When B2 YbCd is calculated with BEEF-vdW, the D<sub>calc</sub> is 8.40 g/cm³ and the DOS at E<sub>F</sub> is 0.93 per eV per atom. When ClO<sub>3</sub>F (R3m, rhombohedral) is calculated with r2SCAN+rVV10, the D<sub>calc</sub> is 2.16 g/cm³, the ΔE vs. competing phases is 77 meV atom⁻¹ and the atomization energy per atom is 2.34 eV/atom. Measurements on ClO3F (tetragonal) find a density of 2.19 g/cm³ (powder, low-temperature solid). We ran r2SCAN+rVV10 on vacancy-ordered double perovskite Rb<sub>2</sub>PdBr<sub>6</sub> (Fm-3m, cubic) and found that its D<sub>calc</sub> is 4.59 g/cm³, its ΔE vs. competing phases is -82 meV atom⁻¹ and its atomization energy per atom is 2.82 eV/atom. We ran DFT-r2SCAN on WReAl (P4/mmm, tetragonal) and found that its D<sub>calc</sub> is 14.83 g/cm³, its ΔE vs. competing phases is -20 meV atom⁻¹, its atomization energy per atom is 6.63 eV/atom and its DOS at E<sub>F</sub> is 0.30 per eV per atom. We ran r2SCAN+rVV10 on GaTeCl (Pnnm, orthorhombic) and found that its D<sub>calc</sub> is 4.49 g/cm³, its ΔE vs. competing phases is -53 meV atom⁻¹ and its atomization energy per atom is 3.16 eV/atom. In the lab, GaTeCl (phase not stated) shows a density of 4.17 g/cm³. We ran DFT-r2SCAN on KCuAu<sub>2</sub>S<sub>2</sub> (P2/c, monoclinic) and found that its D<sub>calc</sub> is 6.10 g/cm³, its ΔE vs. competing phases is 3 meV atom⁻¹ and its atomization energy per atom is 3.46 eV/atom. When La<sub>4</sub>Mg<sub>2</sub>Be<sub>3</sub>Si<sub>5</sub> (Amm2, orthorhombic) is calculated with DFT-r2SCAN, the D<sub>calc</sub> is 4.39 g/cm³, the ΔE vs. competing phases is 21 meV atom⁻¹, the atomization energy per atom is 4.43 eV/atom and the DOS at E<sub>F</sub> is 0.33 per eV per atom. When SmH<sub>3</sub> (I4/mmm, tetragonal) is calculated with DFT-r2SCAN, the D<sub>calc</sub> is 6.76 g/cm³ and the ΔE vs. competing phases is 61 meV atom⁻¹. As measured, SmH3 (hexagonal, P-3c1) has a density of 6.06 g/cm³.